First-principles data

bare Cu(111), ordered monolayer of the carboxylic acid C11H5F17O2 (R-COOH → RCOO* + ½ H2, R = 1H,1H,2H,2H-perfluorodecyl), 2.6 molecules per nm², 1 per cell; optB88-vdW on rev-vdW-DF2 geometries (remark: this kind of calculation missed its lab check; such changes were mostly too negative; noisy by about 0.05 eV); work function shift ΔΦ on coating: -0.10 eV
the aqueous cleavage of the Si-N bond of SiF3-NHSiH3 (a cluster model of silicon nitride) by HF, 3 further explicit waters, etchant at 1 mol/L, associative path; ωB97M-V/C-PCM//B3LYP-D4 (remark: this method missed its lab check); ΔGRC relative to isolated reactants (T = 25 °C): 31.7 kJ/mol; Gibbs free energy of the first transition state (Si-F bond formation and 2 H transfers) relative to the separated reactants at 25 °C: 37.8 kJ/mol; G_rel of the 1st intermediate (adduct, T = 25 °C, referenced to separated reactants): 13.0 kJ/mol; TS2 free energy vs. free reactants (2 H transfers, 25 °C): 9.6 kJ/mol; Gibbs free energy change from the separated reactants to the second intermediate, an adduct, at 25 °C: -21.3 kJ/mol; ΔG(isolated reactants → TS3) at 25 °C with the Si-O bond forming in TS3: -10.3 kJ/mol